Simulation summary

r²SCAN run on ordered Ba0.5Sr0.5O, (11-20)-oriented film, around 8 Å thick, {110} surface in the parent cubic setting, substitutional Mg on the outermost Ba sites finished: VBM depth below vacuum = 3.90 eV